First-principles data

r²SCAN+rVV10 gives COS on the hydroxylated (-111) facet of monoclinic-phase ZrO2 bearing 4.5 bridging OH nm⁻² (0.75 intact molecules per nm²) (remark: a bond of the surface opens) a q_ads (Bader, net) of -0.16 e and a VL shift upon adsorption of 0.50 eV.
transition-state theory on ωB97M-V//PBE0-D3(BJ) gives the gas-phase reaction VO(OiPr)3 → VO(OH)(OiPr)2 + propene (remark: not checked against measurements) a log10(k∞/s⁻¹) at 200 °C of -12.2, a log10(k∞/s⁻¹) at 300 °C of -7.5 and a log10(k∞/s⁻¹) at 400 °C of -4.2.
PBEsol on r²SCAN geometries predicts that substitutional P on the Cu site at the (111) extrinsic stacking fault in copper (Cu) in Fm-3m (remark: not checked against measurements) has a segregation energy at the site closest to the fault plane (negative = bound) of -0.137 eV.
rev-vdW-DF2 predicts that conversion of surface-bound cyclo[C(CHCH)CCHCHCHCH] to cyclo[C(CHCH)CCCHCHCH] by O adatoms, with OH* as co-product, on Mo(321) (remark: not checked against measurements) has a reaction energy relative to isolated adsorbed species, without coadsorbate interactions of -0.19 eV.